{"compound": "O vacancy with added F near the interface of SiO₂ on the polar faces of GaN", "system": "1.2 Å deep in a-SiO₂ on Ga-face GaN (0001), interface 1", "method": "HSE06 hybrid DFT", "remark": "one site in one model; this method missed its lab check", "Fermi contact coupling of 69Ga at the atom carrying the most spin, charge state 0 [MHz]": 3632.3}
{"compound": "oxygen vacancy with an added hydrogen atom near the interface of Al₂O₃ deposited on GaN(0001)", "system": "1.1 Å deep in a-Al₂O₃ on Ga-face GaN (0001), interface 1", "method": "HSE06 hybrid DFT", "remark": "one site in one model; this method missed its lab check", "Fermi contact coupling of 69Ga at the atom carrying the most spin, charge state 0 [MHz]": 3082.7}
{"compound": "near-interface arsenic vacancy in the Al₂O₃/Ga-terminated GaAs(001) stack", "system": "distance into GaAs from interface 1 of 4.7 Å, interface 1 being the upper (001) face of GaAs with cation termination, against Al₂O₃, neighbours 4 Ga", "method": "HSE06 hybrid DFT", "remark": "one site in one model; this method missed its lab check", "Fermi contact coupling of 69Ga at the atom carrying the most spin, charge state +2 [MHz]": 829.8}